formula & space group & theory & ΔE$_f$ [eV/atom] & experiment \\
\hline
orthorhombic Ni$_2$Pt$_5$Si & Pbam, No. 55 & r²SCAN & -0.32 & - \\
mullite-type Al$_8$O$_5$(BO$_4$)(BO$_3$)$_3$ & - & r²SCAN & -3.09 & Al4B2O9 (orthorhombic): formation enthalpy -4690.7 kJ/mol (298 K) \\
rhombohedral Ta$_2$PtC & R$\bar{3}$m, No. 166 & r²SCAN & -0.65 & - \\
C10H6F4O4 & P21/c & r2SCAN+rVV10 & -0.65 & - \\
Cs₂UI₂Cl₄ & I4/mmm, no. 139 & r2SCAN+U & -2.01 & - \\
rhombohedral SrAgAuZn & R3m, No. 160 & r²SCAN & -0.43 & - \\
cubic Mn$_2$NiSi & F$\bar{4}$3m, No. 216 & r²SCAN & -0.30 & - \\
Sr3BiSe4 & I4/mmm & r2SCAN+rVV10 & -1.80 & - \\
orthorhombic MnTeO$_4$ & Cmmm, No. 65 & r2SCAN+U & -1.48 & - \\
langbeinite-type K$_2$Mg$_2$Be$_3$F$_{12}$ & - & r²SCAN & -3.56 & - \\
orthorhombic CoAsP & Pmn2$_1$, No. 31 & r²SCAN & -0.36 & - \\
YBrCl2 & C2/m & r2SCAN+rVV10 & -2.50 & - \\
cubic KB$_6$ & Pm$\bar{3}$m, No. 221 & r²SCAN & -0.08 & - \\
tetragonal ordered Ir$_2$ZnSn$_{0.5}$Ge$_{0.5}$ & P4/mmm, No. 123 & r²SCAN & -0.20 & - \\
monoclinic Na$_2$Ca$_2$WO$_6$ & C2/m, No. 12 & r²SCAN & -2.62 & - \\
orthorhombic CaSeO$_3$ & Pnma, No. 62 & r²SCAN & -2.02 & - \\
orthorhombic ordered Ta$_{2.2}$Nb$_{0.8}$B$_4$ & Immm, No. 71 & r²SCAN & -0.84 & - \\
yttrium manganese carbide (Y₂MnC₂) & Pnma, no. 62 & r²SCAN & -0.38 & - \\
monoclinic Ca$_2$AmNbO$_6$ & Pc, No. 7 & r²SCAN & -3.21 & - \\
monoclinic CaNiF$_5$ & P2$_1$/c, No. 14 & r2SCAN+U & -2.89 & - \\
RuRhPt2 & I-4m2 & r²SCAN & -0.01 & - \\
tetragonal LiCoPdF$_6$ & P4$_2$nm, No. 102 & r2SCAN+U & -2.16 & - \\
Ba6Ag2Zn & Fmmm & r2SCAN+rVV10 & -0.15 & - \\
cesium uranium chloride (Cs₂UCl₇) & C2/c, no. 15 & r2SCAN+U & -2.04 & - \\
rhombohedral In$_2$Se$_3$ & R$\bar{3}$, No. 148 & r2SCAN+rVV10 & -0.63 & In2Se3 (phase not stated): formation enthalpy -82 kcal/mol (298 K) \\
Cu2In3 & P-3m1 & r²SCAN & 0.01 & - \\
monoclinic K$_4$(H$_2$P$_2$O$_7$)$_2$·H$_2$O & C2/c, No. 15 & r²SCAN & -2.03 & - \\
tetragonal CaCuPdF$_6$ & P4$_2$nm, No. 102 & r²SCAN & -2.44 & - \\
orthorhombic CrSnO(BO$_3$) & Pnma, No. 62 & r2SCAN+U & -2.25 & - \\
CaNd2Po4 & P2/m & r2SCAN+rVV10 & -1.44 & - \\
monoclinic Tl$_3$TmSc$_2$Se$_6$ & C2/m, No. 12 & r2SCAN+rVV10 & -1.50 & - \\
orthorhombic KNiNp$_2$S$_4$ & Cmcm, No. 63 & r²SCAN & -1.73 & - \\